Computed values

## (110) surface of silicon with every outermost atom terminated by a single hydrogen atom, etch step (*Si)(*SiH)2SiH + CF2(g) → (*SiH)2SiH-CF2-*Si (CF2 inserting into the Si-Si back bond), 1.25 nm² cell
transition-state theory on r2SCAN+rVV10 results
remark: this method missed its lab check on barriers
log₁₀ of the barrier-crossing rate (s⁻¹ per free site) from the gas phase at 25 °C and 1 Torr: -20.3
log₁₀ of the barrier-crossing rate (s⁻¹ per free site) from the gas phase at 250 °C and 1 Torr: -11.1
log₁₀ of the barrier-crossing rate (s⁻¹ per free site) from the gas phase at 600 °C and 1 Torr: -6.0
log10 of the elementary-step rate constant in s⁻¹ from the adsorbed state at T = 25 °C: -12.6
log10 of the elementary-step rate constant in s⁻¹ from the adsorbed state at T = 250 °C: -2.8